Calculations on K2Hg3Cd3Po4Te3 (P3) with r2SCAN+rVV10 yield a bulk elastic modulus of 29 GPa.